According to SevenNet-0 (machine-learned potential), $\mathrm{Cr_{Nb}}$ in L12 NbRu$_{3}$ in Pm$\bar{3}$m (1-in-8 replacement) has an energy of substitution of 0.76 eV.